Calculated properties

| formula | space group | case | method | remark | result | experimental value |
|---|---|---|---|---|---|---|
| orthorhombic CaMgSb₂(1 0 0) surface | #59 | 8.7 Å thick | HISS | - | theoretical direct band gap 0.617 eV | - |
| Ti4C3N | Pm-3m | S substituting for N, 1 in 4 | r2SCAN meta-GGA | - | a-axis lattice constant 4.355 Å; mean dopant-site bond length (CN = 6) 2.327 Å; volume change per atom 3.419 % | - |
| kesterite Cu₂ZnGeTe₄ | - | - | HSE06 hybrid DFT | doubtful | theoretical largest gap near EF 0.621 eV; theoretical energy gap between occupied and unoccupied states 0.621 eV | - |
| tetragonal SnHg₃Se₄(1 0 0) surface | #121 | 9.4 Å thick | DFT (PBEsol) | - | E_vac − EF 4.33 eV | - |
| perovskite YGaO₃ | - | scandium atom occupying an yttrium lattice site (ScY), 1 in every 8 substituted | WC | - | theoretical largest gap near EF 3.894 eV; theoretical energy gap between occupied and unoccupied states 3.894 eV | - |
| orthorhombic BaBF₅(1 0 0) surface | #31 | 9.9 Å thick | r2SCAN meta-GGA | - | ionisation energy 8.33 eV | - |
| orthorhombic ordered Sn₀.₆Si₀.₄ | #74 | - | PET-OMAD-S (machine-learned potential) | - | bulk modulus 54 GPa | - |
| RbSnInCl6 | P312 | (11-20) surface, 3.5 Å film | optB88-vdW | - | ionisation energy 6.85 eV | - |
| tetragonal TiNb(1 1 0) surface | #123 | 12.1 Å thick | HSE12 | - | theoretical E_gap 0.00 eV | - |
| cubic lanthanum stannate (La₂Sn₂O₇) | #227 | tantalum atom occupying a lanthanum lattice site (TaLa), 1 in every 8 substituted | HSE06 hybrid DFT | doubtful: the moment doesn't fit the electron count, so bands are partly filled on this k-mesh | theoretical largest gap near EF 3.415 eV; theoretical energy gap between occupied and unoccupied states 0.000 eV; M_tot per cell 1.5 μB; largest single-site spin moment (m_max) 0.788 μB | undoped La2Sn2O7 (pyrochlore, Fd-3m): band gap 4.3 eV |
| tetragonal Ca₄MgAg₅ | #123 | cadmium atom occupying a magnesium lattice site (CdMg), 1 in every 4 substituted | DFT (PBEsol) | - | substitution energy 0.17 eV | - |
| rhombohedral ordered Mg₀.₄Zn₀.₆S₀.₈Te₀.₂(11-20) surface | #160 | 7.9 Å thick | N12 | - | theoretical E_gap 2.26 eV | - |